Computed values

Compound & Symmetry & Theory & Result \\
\hline
Mg6In2O & P4/mmm & PBEsol & lowest optical phonon at the zone centre (negative if imaginary) 84.38 cm⁻¹; resistivity from phonons at 300 K (in the basal plane) 15.67 μΩ cm; resistivity from phonons at 300 K (along c) 15.69 μΩ cm; electron-phonon coupling constant λ 0.490; electrons' mean free path at 300 K 9.224 nm \\
AgAu₄Sr & F-43m, no. 216 & r²SCAN & volume 20.6 Å³/atom \\